Simulation summary

Q: What does r²SCAN with HSE06 band edges give for a Zr3In contact to silicon(111) (remark: this method failed its lab check)?
A: The n-type barrier height is 0.19 eV and the p-type barrier height is 0.93 eV.

Q: What does r²SCAN+rVV10 with HSE06 band edges give for the cubic ZrRu(110)/cubic manganese(II) oxide (100) interface (remark: this method failed a lab check: a barrier's change between two metals on one substrate)?
A: The n-type barrier height is 0.81 eV and the p-type barrier height is 2.20 eV.

Task: estimate the r2SCAN result for a zinc/zirconia stack (remark: a learned potential made the glass).
Answer: work function of the separated electrode 4.141 eV and work of separation with slabs frozen at the interface geometry 0.889 J/m2

Q: What does r2SCAN give for a Sr5Si3 contact to silicon(110), with interfacial Al?
A: The interface energy per unit area is 0.33 J/m2.

Q: What does HSE06 + spin-orbit coupling give for the junction between AlxGa1−xAs (x = 0.375) and aluminum arsenide on a (110) GaAs substrate?
A: The conduction band offset of AlAs with respect to Al0.375Ga0.625As is -0.206 eV, the valence band offset of Al0.375Ga0.625As with respect to AlAs is 0.363 eV, the theoretical bandgap of Al0.375Ga0.625As is 1.811 eV and the theoretical bandgap of AlAs is 1.969 eV.

Task: estimate the r2SCAN result for a titanium aluminide contact to aluminum antimonide (001).
Answer: interface energy per unit area 0.98 J/m2

Q: What does r²SCAN with HSE06 band edges give for Ni3Ge on O-terminated diamond(110) (remark: this method failed its lab check)?
A: The n-type barrier height is 4.10 eV and the p-type barrier height is 1.20 eV.

Q: What does r²SCAN+rVV10 give for a film of rhombohedral indium monoselenide (0001) on trigonal AgScSe2(0001)?
A: The ideal work of separation is 0.56 J/m2, the shortest distance across the interface is 2.55 Å and the interface dipole potential step ΔV is -0.06 eV.

Q: What does dielectric-dependent PBE0 give for amorphous Zn0.6Hf0.4O1.4 on GaN (remark: a learned potential made the glass)?
A: The theoretical band-gap energy of the gate insulator is 4.614 eV.

Q: What does r2SCAN give for a tungsten diphosphide contact to aluminum nitride (0001)?
A: The interface energy per unit area is 2.25 J/m2.

Q: What does r²SCAN+rVV10 with HSE06 band edges give for monolayer GeS on Bi(01-12) (remark: this method failed a lab check: a barrier's change between two contacts, against spectra)?
A: The n-type barrier height is 1.104 eV and the p-type barrier height is 1.296 eV.

Task: estimate the r²SCAN+rVV10 result for an iron(110) coating on O-terminated delafossite-structured PdCoO2(0001).
Answer: ideal work of separation 4.18 J/m2, work of adhesion (capped at twice the metal surface energy) 4.18 J/m2, contact angle θ 62 ° and interfacial spacing d 1.74 Å

Task: estimate the r²SCAN+rVV10 with HSE06 band edges result for Pm-3m HoRh(110) on Ia-3d Y3Al5O12(110) (remark: this method failed a lab check: a barrier's change between two metals on one substrate; 4f levels left out).
Answer: n-type barrier height 1.74 eV and p-type barrier height 4.50 eV

Q: What does r2SCAN give for a Hf0.6Y0.4O1.8 gate dielectric on indium phosphide (remark: a learned potential made the glass; this method failed its lab check)?
A: The insulator mass density ρ is 7.385 g/cm³ and the electronic dielectric constant of the gate insulator is 3.933.

Q: What does r²SCAN+rVV10 with HSE06 band edges give for the body-centered tetragonal indium(101)/perovskite yttrium scandate (001) interface (remark: this method failed a lab check: a barrier's change between two metals on one substrate)?
A: The n-type barrier height is 2.93 eV and the p-type barrier height is 3.37 eV.

Q: What does r²SCAN+rVV10 give for Cmcm TaB(010) on Ibam Ba2ZnAs2(010)?
A: The shortest distance across the interface is 2.65 Å and the interface dipole potential step ΔV is 2.58 eV.

Task: estimate the r²SCAN+rVV10 result for a platinum(001) coating on rock salt-structured tantalum carbide (110).
Answer: interfacial spacing d 1.84 Å

Q: What does r²SCAN+rVV10 give for a platinum(111) coating on Sn-terminated orthorhombic perovskite-structured calcium stannate (010)?
A: The interfacial spacing d is 2.01 Å.

Q: What does r²SCAN+rVV10 with HSE06 band edges give for Pnna GeAsSe(001) on Ia-3 Sc2O3(100)?
A: The valence band offset of GeAsSe with respect to Sc2O3 is 0.98 eV and the conduction band offset of GeAsSe with respect to Sc2O3 is -2.43 eV.

Q: What does r²SCAN+rVV10 with HSE06 band edges give for the rock-salt neodymium monotelluride (100)/X1-La2SiO5(010) interface (remark: this method failed a lab check: a barrier's change between two metals on one substrate; 4f levels left out)?
A: The n-type barrier height is 1.44 eV and the p-type barrier height is 4.80 eV.

Q: What does r²SCAN+rVV10 give for a gallium(010) coating on rutile-structured zinc fluoride (100)?
A: The interfacial spacing d is 1.57 Å.

Q: What does r2SCAN give for an YRh5 contact to AlGaAs2(001)?
A: The interface energy per unit area is -0.38 J/m2.

Q: What does r²SCAN+rVV10 give for Pnma NiSi(001) on Pnma MoO3(100)?
A: The shortest distance across the interface is 1.62 Å and the interface dipole potential step ΔV is -2.02 eV.

Task: estimate the r²SCAN+rVV10 result for Cu3Au(111) on Si3N4(10−10) (β-silicon nitride structure) (remark: this method failed its lab check).
Answer: ideal work of separation 1.55 J/m2, work of adhesion (capped at twice the metal surface energy) 1.55 J/m2 and contact angle θ 93 °